Computed values

Task: estimate the DFT (PBEsol) result for a two-dimensional structure of NbOBrI.
Answer: EA 4.80 eV

Task: estimate the DFT (PBE) result for a two-dimensional structure of BiSbTe3.
Answer: EA 4.46 eV

Task: estimate the DFT (PBEsol) result for a two-dimensional structure of TiSSe (remark: doubtful).
Answer: EA 5.74 eV

Q: What does MS2 give for a sheet of WMoS4 (-2% uniaxial strain in its plane, at right angles to a shortest lattice vector)?
A: The EA is 4.20 eV.

Q: What does LAK give for a two-dimensional structure of Bi2S3?
A: The EA is 5.17 eV.

Task: estimate the DFT (PBE) result for a sheet of Sn2SSe (on the lattice of Pb2SSe) (remark: doubtful: the k-points may have missed a band edge, or a crossing of bands).
Answer: EA 3.56 eV

Q: What does hybrid DFT (HSE06) give for a two-dimensional structure of As2SeS2 (biaxially strained in plane by +2%)?
A: The EA is 3.47 eV.

Q: What does DFT (r2SCAN) give for a two-dimensional structure of HfSn3S8?
A: The EA is 5.77 eV.

Q: What does DFT (PBE) give for a two-dimensional structure of GaS?
A: The EA is 3.97 eV.

Q: What does DFT (PBEsol) give for a sheet of W2MoS6 (+4.8% uniaxial strain along a shortest lattice vector)?
A: The EA is 4.30 eV.

Q: What does hybrid DFT (HSE06) give for a sheet of InGaSe2 (+4% biaxial strain in its plane)?
A: The EA is 4.51 eV.

Task: estimate the DFT (r2SCAN) result for a two-dimensional structure of ordered Ge0.5Sn0.5SSe.
Answer: EA 5.55 eV